DFT results

orthorhombic Pt7Ir (space group Cmmm), neutral Pt vacancy defect (site 2 of 3), 32-atom simulation cell, Pt-rich chemical potentials by PBE (remark: doubtful: it includes the strain energy of another functional's geometry) -> E_form 0.35 eV
CdInGaSe4 (space group I-4), neutral H interstitial, 35-atom cell, from the pure elements by PBE (remark: doubtful) -> E_form 1.34 eV
diamond cubic Si (space group Fd-3m), neutral F interstitial, 32-atom cell, from the pure elements by LDA (remark: doubtful: it includes the strain energy of another functional's geometry) -> E_form -2.02 eV
NbSeTe (space group P-6m2), neutral O interstitial, 24-atom cell, from the pure elements by PBE (remark: doubtful: it includes the strain energy of another functional's geometry) -> E_form -1.93 eV
hexagonal RuMo (space group P-6m2), neutral Ru vacancy defect, 36-atom simulation cell, Ru-rich chemical potentials by PBE -> E_form 2.76 eV
tetragonal AlGaP2 (space group P-4m2), neutral P vacancy defect, 32-site supercell, all Δμ = 0 relative to the elemental phases by PBEsol -> E_form 3.78 eV
hexagonal MoWS4 (space group P-6m2), neutral W vacancy defect, 24-site supercell, all Δμ = 0 relative to the elemental phases by LDA (remark: doubtful: it includes the strain energy of another functional's geometry) -> E_form 6.58 eV
hexagonal MgLi11 (space group P-6m2), neutral Mg-on-Li antisite (site 1 of 6), 48-atom simulation cell, Li-rich chemical potentials by MACE-MPA-0 (machine-learned potential) -> E_form -0.10 eV